* amorphous InGaZnO4 of low density (5.53 g/cm³), Ga atom (bonded to 4 O; 3.69 Å from the defect) at interstitial H (charge -1; as H on metal; nearest metals In at 1.7 Å, Ga at 2.9 Å, In at 2.9 Å, Ga at 3.4 Å and Ga at 3.5 Å): HSE06 on r2SCAN geometries (remark: such values missed their lab check; a learned potential made the glass; usually not the lowest form at this charge; includes a lasting rearrangement of the glass; the sign means little, as η is near 1) ⁷¹Ga quadrupolar coupling constant C_Q 18.8 MHz